DFT results

rev-vdW-DF2 run on the reaction Mo(N(CH3)2)4(NH2)* → Mo(N(CH3)2)4(NH)* + H* on Mo/N-terminated β-Mo2N(001) finished: N-H distance in the transition state (breaking bond) = 1.39 Å, magnitude of the transition state's imaginary frequency (rigid slab) = 1281 cm-1, net Bader charge on the adsorbate in the transition state = -1.20 e, zero-point correction to the forward barrier = -0.18 eV
rev-vdW-DF2 run on the reaction Ta((CH3)3CN)(N(CH3)2)2(NH)* → Ta((CH3)3CN)(N(CH3)2)2N* + H* on N-terminated ε-TaN(10-11) finished: N-H distance in the transition state (breaking bond) = 1.44 Å, magnitude of the transition state's imaginary frequency (rigid slab) = 1384 cm-1, net Bader charge on the adsorbate in the transition state = -1.20 e, zero-point correction to the forward barrier = -0.16 eV